Calculated properties

HISS gives the (0001) surface of Ag6Al in R-3, no. 148 (4.7 Å thick) a WF of 4.41 eV.
MS-PBEl gives Ru substituting for Rh in PdRh2Se4 in Fd-3m (12.5% Ru) a near-Fermi-level density of states (DOS, window half-width ≈ 0.4 eV) of 0.533 states/eV per atom.
GGA-PBEsol gives TaCoAl2 in P4/mmm a near-Fermi-level density of states (DOS, window half-width ≈ 0.2 eV) of 0.468 states/eV per atom, a ⟨vF⟩ of 3.233 10⁵ m/s, a Hill shear modulus of 99.45 GPa, a polycrystalline Young's modulus (Hill) of 251.5 GPa, an elastic modulus C11 of 325.5 GPa and an elastic modulus C12 of 93.66 GPa.
HSE12 predicts that PdAuIn2 in P4/mmm, no. 123 has a near-Fermi-level density of states (DOS, window half-width ≈ 0.2 eV) of 0.203 states/eV per atom and a ⟨vF⟩ of 12.94 10⁵ m/s.